Within r2SCAN, SmRu₂P₂ (space group I4/mmm) is found to have a shortest Ru–P distance of 2.34 angstrom and a shortest Sm–P distance of 3.13 angstrom.